* PdZn₂ (P6₂22): r²SCAN E_f -0.42 eV atom⁻¹
* Rb₂CuFeF₆ (I4/mmm): r2SCAN+U E_f -2.56 eV atom⁻¹
* Dy₂SF₄ (Immm): GGA-PBE E_f -3.53 eV atom⁻¹
* Ba₂BiO (I4/m): GGA-PBE E_f -1.79 eV atom⁻¹
* CaCO₃ (P6₃22): optB86b-vdW E_f -2.40 eV atom⁻¹; vs measured: CaCO3 (calcite, R-3c): formation enthalpy -1206.9 kJ/mol (298 K)
* Ruddlesden-Popper SrSm₂Al₂O₇: GGA-PBE E_f -3.18 eV atom⁻¹
* NaAlC (F4̄3m): r²SCAN E_f 0.57 eV atom⁻¹
* NiV₂S₄ (C2/m): GGA-PBE E_f -0.81 eV atom⁻¹
* Mo₄CrB₁₄ (R3̄m): GGA-PBE E_f -0.31 eV atom⁻¹
* CsTmCdTe₃ (Cmcm): r²SCAN E_f -1.29 eV atom⁻¹
* GaVO₄ (Imma): r²SCAN E_f -2.30 eV atom⁻¹
* CsSrFe₄As₄ (P4/mmm): r2SCAN+rVV10 E_f -0.50 eV atom⁻¹